Calculated properties

LAK on r2SCAN geometries gives an O atom (bonded to 1 In, 2 Ga and 1 Zn; 3.45 Å from the defect) at an O vacancy holding two H (charge +2; as one H on metal and a hydroxyl; the missing O was bonded to 2 In, 1 Ga and 1 Zn; nearest metals Ga at 2.0 Å, In at 2.2 Å, Zn at 2.5 Å, In at 2.5 Å and Zn at 3.2 Å) in amorphous InGaZnO4 (remark: such values missed their lab check; a learned potential made the glass) a ¹⁷O quadrupolar coupling constant C_Q of -2.81 MHz.